First-principles data

cubic elemental rhodium [Fm3̄m], H-O interstitial pair, pair at 2.20 Å in a cell of 108 lattice sites, no bridging host atoms, 3 Rh in the first shell of H, 4 in that of O
functional: r2SCAN
relaxation volume change ΔV_rel on pairing: 0.5 Å^3
max. displacement of a matrix atom: 0.27 Å
net Bader charge of hydrogen: -0.09 e
d_min(H-Rh): 1.73 Å
net Bader charge of oxygen: -0.85 e
d_min(O-Rh): 1.91 Å

the reaction Co(iPr-dad)2* → Co(iPr-dad)* + iPr-dad* on Co/Si-terminated CoSi(100) precovered with 3.8 I per nm², 1.56 nm² cell, iPr-dad: 1,4-diisopropyl-1,4-diazabutadiene
functional: rev-vdW-DF2
remark: this method missed its lab check on clean surfaces' barriers; the barrier may be too high, as the path starts above the reactants' lowest state; the search may have missed a lower arrangement of the layer; a lower path may have been missed; any barrier to entering the layer is left out; DFT didn't follow the whole path
transition-state energy referenced to the vapor-phase reactant: -0.87 eV

a-InGaZnO (In:Ga:Zn = 10:1:1), O atom (bonded to 3 In and 1 Ga; 3.19 Å from the defect) at an O vacancy holding two H (charge 0; as two H on metals; the missing O was bonded to 2 In and 1 Ga; nearest metals In at 1.8 Å, In at 2.1 Å, Ga at 2.9 Å, In at 3.2 Å and In at 3.5 Å)
functional: HSE06 on r²SCAN geometries
remark: such values missed their lab check; a learned potential made the glass; the sign means little, as η is near 1
C_Q (e²qQ/h) of ¹⁷O: -4.44 MHz

wurtzite AlN [P63mc], Y on Al's site next to Zr on Al's site, charge -1, spin 1, about Cs symmetry, nucleus: Al with 4 N at 1.88 to 1.90 Å, 5.41 Å from the atom with the most spin, mean of 2 alike
functional: DD-PBE0 on HSE06 geometries
remark: sensitive to the k-mesh; the isotropic part lacks core polarization
isotropic ²⁷Al HFCC: 3.48 MHz
²⁷Al anisotropic hyperfine constant b (A∥ = a + 2b): 0.28 MHz